Sc2Y2GaP5 [#166] by GGA-PBEsol -> near-Fermi-level density of states (DOS, window half-width ≈ 0.2 eV) 0.181 states/eV per atom
Zr2HgGa [#123], with the lattice vectors of Zr2HgAl by WC -> near-Fermi-level density of states (DOS, window half-width ≈ 0.2 eV) 0.737 states/eV per atom, average Fermi velocity 4.012 10⁵ m/s
A15 V3Au by SCAN -> near-Fermi-level density of states (DOS, window half-width ≈ 0.2 eV) 1.535 states/eV per atom
BaNi3 [#166] by HSE -> near-Fermi-level density of states (DOS, window half-width ≈ 0.2 eV) 0.389 states/eV per atom, average Fermi velocity 7.308 10⁵ m/s
zinc diselenide [#225] by DFT-LDA -> near-Fermi-level density of states (DOS, window half-width ≈ 0.2 eV) 0.579 states/eV per atom, average Fermi velocity 8.871 10⁵ m/s
Ni4CoAl5 [P4/mmm] by r²SCAN -> near-Fermi-level density of states (DOS, window half-width ≈ 0.2 eV) 0.445 states/eV per atom, GH 83.58 GPa, aggregate Young's modulus Y (VRH) 217.3 GPa, C11 239.6 GPa, C12 147.6 GPa, C13 156.7 GPa
HfInSe2 [R-3m] by SCAN -> near-Fermi-level density of states (DOS, window half-width ≈ 0.2 eV) 0.420 states/eV per atom, average Fermi velocity 6.133 10⁵ m/s
FeNi5 [#123] by r²SCAN -> near-Fermi-level density of states (DOS, window half-width ≈ 0.2 eV) 0.958 states/eV per atom, spin polarization around the Fermi energy -69.02 %, maximum spin magnetic moment on a single atom 2.968 μB
MnFe2Pt2Pd5 [P4mm] by r2SCAN+rVV10 -> near-Fermi-level density of states (DOS, window half-width ≈ 0.2 eV) 0.760 states/eV per atom, spin polarization around the Fermi energy -43.95 %, maximum spin magnetic moment on a single atom 4.027 μB
RhNiCuAl [Pmmm] by DFT-LDA -> near-Fermi-level density of states (DOS, window half-width ≈ 0.2 eV) 0.395 states/eV per atom, average Fermi velocity 3.637 10⁵ m/s
PdNiIn2 [#156] by GGA-PBEsol -> near-Fermi-level density of states (DOS, window half-width ≈ 0.2 eV) 0.657 states/eV per atom
neptunium diselenide [#129] by r2SCAN+SOC -> near-Fermi-level density of states (DOS, window half-width ≈ 0.2 eV) 0.545 states/eV per atom, maximum spin magnetic moment on a single atom 3.692 μB, max. abs. orbital moment on a single atom 1.432 μB